Computed values

At the one-shot HSE06 on r2SCAN+rVV10 orbitals and geometries level, a free-standing (101) slab of polar orthorhombic (Pca21) ZrO2 with 8 cation layers (polar axis c, with 1 HCl taken up on each face per 37 Å² cell, faces named by its polarization as cut) (remark: not checked against measurements; the film left that phase as it relaxed, and what it became depends on the search; the bare film is only metastable) shows an adsorption energy per HCl relative to the bare film (negative if favorable) of -2.851 eV.
At the one-shot HSE06 on r2SCAN+rVV10 orbitals and geometries level, a free-standing (011) slab of polar orthorhombic (Pca21) HfO2 with 8 cation layers (polar axis c, with 1 × (O replaced by 2 F) on each face per 37 Å² cell) (remark: not checked against measurements; includes the effect of the field from its faces' net charge; the bare film is only metastable; it may have no barrier to the lower form; only metastable) shows a reaction energy relative to the bare film per O replaced by 2 F, consuming HF and releasing H2O (negative if favorable) of -2.918 eV.
At the one-shot HSE06 on r2SCAN+rVV10 orbitals and geometries level, an unsupported 8-cation-layer Hf0.5Zr0.5O2 (100) slab cleaved from the tetragonal P42/nmc phase (indexed on a 3.6 × 3.6 × 5.2 Å cell, Hf and Zr in alternate planes, with 3 × (O replaced by NH) on each face per 37 Å² cell) (remark: not checked against measurements; the bare film is only metastable; it may have no barrier to the lower form; only metastable) shows a total-energy change per substitution of NH for O on the bare film, with uptake of NH3 and release of H2O (negative when energetically favoured) of 0.818 eV.